| Compound | Case | Functional | Remark | Result |
|---|---|---|---|---|
| Al(CH₃)Cl₂* → Al(CH₃)Cl* + Cl* on Al/Ni-terminated NiAl(110) | - | optB88-vdW//rev-vdW-DF2 | this method puts whole depositions too far uphill | reaction energy for separately adsorbed reactants and products 0.36 eV |
| bcc tungsten | Cd substitutional | PBEsol | this method missed its lab check | relaxation volume 2.5 Å³; biaxial strain coefficient of the formation energy, (110) plane, tensile strain positive -58 meV/%; dE_f/dε (uniaxial stress ∥ [100], tensile ε > 0) -22 meV/% |